Tris(methylcyclopentadienyl)yttrium adsorbed on a full inhibitor layer of aniline (bound by aniline + OH* → C6H6N* + H2O; 4.2 per nm²), less one molecule per cell, on amorphous HfO2 surface bearing 6.7 OH groups per nm² (1.19 nm² cell) was studied in rev-vdW-DF2//r2SCAN+rVV10 (remark: not checked against measurements; one patch of a glass that a learned potential made), where its molecular adsorption energy (negative if bound) equals -0.84 eV.
Within r2SCAN+rVV10, RuO4 adsorbed on a full inhibitor layer of butyltrihydroxysilane (bound by Si(nBu)(OH)3 → SiC4H11O3* + ½ H2; 5.1 per nm²) on pristine Ru(0001) (1.57 nm² cell) (remark: not checked against measurements; the adsorbed precursor is ionized, so this holds only at about one per cell) is found to have a molecular adsorption energy (negative if bound) of -1.00 eV.